The reaction [C5H7O2]* + RuCpEt(CO)2 → [C5H7O2]Ru(C5H5)Et(CO)* + CO (RuCpEt(CO)2 = dicarbonyl(cyclopentadienyl)(ethyl)ruthenium) at a full inhibitor layer of acetylacetone (enol) (bound by Hacac → C5H7O2* + ½ H2; 3.4 per nm²), less one molecule per cell, on bare TiN(100) (1.78 nm² cell, gas at 10 Pa) was studied in transition-state theory on r²SCAN+rVV10 (remark: not checked against measurements; from a constrained structure, not a true saddle; its electronic state is in doubt; other bonds change too; with estimated vibrations), where its log10 of the prefactor of the reaction from the adsorbed state in s⁻¹ at 250 °C equals 12.0 and its log10 k_fwd (k_fwd in s⁻¹, adsorbed reactant) at 250 °C equals -18.9. Within transition-state theory on r²SCAN+rVV10, the reaction [C6H5N]H* + Ta(NtBu)(NMe2)3 → [C6H5N]Ta(NtBu)(NMe2)2* + HNMe2 (Ta(NtBu)(NMe2)3 = (tert-butylimido)tris(dimethylamido)tantalum) at a full inhibitor layer of aniline (bound by aniline → C6H6N* + ½ H2; 2.7 per nm²) on pristine W(110) (1.48 nm² cell, gas at 10 Pa) (remark: not checked against measurements; with estimated vibrations) is found to have a log10 of the prefactor of the reaction from the adsorbed state in s⁻¹ at 250 °C of 9.1 and a log10 k_fwd (k_fwd in s⁻¹, adsorbed reactant) at 250 °C of -2.9. Within transition-state theory on r²SCAN+rVV10, the reaction C4H7O2* + H2O → nPrCOOH + OH* at a full inhibitor layer of butanoic acid (bound by nPrCOOH + OH* → C4H7O2* + H2O; 5.0 per nm²) on a-HfO2 (6.7 OH/nm²) (1.19 nm² cell, gas at 10 Pa) (remark: this method missed its lab check on layers' densities and losses; one patch of a glass that a learned potential made; the products lie above the transition state; the saddle covers only an earlier part of the step; the saddle may be that of another motion; the top comes before the co-reactant splits; with estimated vibrations) is found to have a log10 of the prefactor of the reaction from the adsorbed state in s⁻¹ at 250 °C of 15.4 and a log10 γ (γ = reaction probability per collision) at 250 °C of -9.6. The reaction Si2Cl6 → Si2Cl5* + Cl* at a full inhibitor layer of aniline (bound by aniline → C6H6N* + ½ H2; 5.4 per nm²) on pristine Cu(111) (1.48 nm² cell, gas at 10 Pa) was studied in transition-state theory on r²SCAN+rVV10 (remark: not checked against measurements; a surface atom is drawn up, over an unknown barrier; from a constrained structure, not a true saddle; its electronic state is in doubt; with estimated vibrations), where its log10 of the prefactor of the reaction from the adsorbed state in s⁻¹ at 400 °C equals 13.0 and its log10 k_fwd (k_fwd in s⁻¹, adsorbed reactant) at 400 °C equals -18.9. Within transition-state theory on r²SCAN+rVV10, the reaction Mo(NtBu)2(NMe2)* + H2 → MoH(NtBu)(NHtBu)(NMe2)* on β-Si3N4(0001) with 6.0 OH and 6.0 NH per nm², carrying the product of O-H* + Mo(NtBu)2(NMe2)2 → O-Mo(NtBu)2(NMe2)* + HNMe2 (1.50 nm² cell, gas at 10 Pa) (remark: not checked against measurements; a lower path may exist; the precursor's own reaction is doubtful; the slab has a lower form; with estimated vibrations) is found to have a log10 of the prefactor of the reaction from the adsorbed state in s⁻¹ at 250 °C of 10.2 and a log10 k_fwd (k_fwd in s⁻¹, adsorbed reactant) at 250 °C of -3.6. The reaction MoCl5 → MoCl4* + Cl* at a full inhibitor layer of phenylphosphonic acid (bound by PhPO3H2 + OH* → PC6H6O3* + H2O; 3.6 per nm²) on a-Al2O3 (7.2 OH/nm²) (1.11 nm² cell, gas at 10 Pa) was studied in transition-state theory on r²SCAN+rVV10 (remark: not checked against measurements; a higher saddle may lie on the way; an unconfirmed saddle; one patch of a glass that a learned potential made; the slab has a lower form; with estimated vibrations), where its log10 of the prefactor of the reaction from the adsorbed state in s⁻¹ at 400 °C equals 10.3 and its log10 k_fwd (k_fwd in s⁻¹, adsorbed reactant) at 400 °C equals -11.0. Within transition-state theory on r²SCAN+rVV10, the reaction Ru(EtCp)2 → C14H17Ru* + H* (by C-H scission, with the H going to the surface's O; Ru(EtCp)2 = bis(ethylcyclopentadienyl)ruthenium) at a full inhibitor layer of (dimethylamino)trimethylsilane (bound by SiMe3(NMe2) → SiC3H9* + C2H6N*; 1.1 per nm²) on Ru(0001), with a quarter layer of O in hcp hollows (2×2) (1.76 nm² cell, gas at 10 Pa) (remark: not checked against measurements; from a constrained structure, not a true saddle; the inhibitors move aside, over an unknown barrier; with estimated vibrations) is found to have a log10 of the prefactor of the reaction from the adsorbed state in s⁻¹ at 250 °C of 13.5 and a log10 k_fwd (k_fwd in s⁻¹, adsorbed reactant) at 250 °C of -6.0. Within transition-state theory on r²SCAN+rVV10, the reaction RuCpEt(CO)2 → Ru(C5H5)(CO)2* + Et* (RuCpEt(CO)2 = dicarbonyl(cyclopentadienyl)(ethyl)ruthenium) on disordered RuO2 layer on Ru(0001), with 3.8 OH per nm² (a model of ruthenium's native oxide) (1.57 nm² cell, gas at 10 Pa) (remark: this method missed its lab check on sticking probabilities; one patch of a glass that a learned potential made; with estimated vibrations) is found to have a log10 of the prefactor of the reaction from the adsorbed state in s⁻¹ at 250 °C of 13.1 and a log10 k_fwd (k_fwd in s⁻¹, adsorbed reactant) at 250 °C of 6.9.